PBEsol+SOC gives LiNaRaSe4Sn [I-4] (remark: doubtful: it includes the strain energy of another functional's geometry) an enthalpy of mixing ΔH_mix from the I-42m end members Li2RaSnSe4 and Na2RaSnSe4 of -9.821 meV per atom.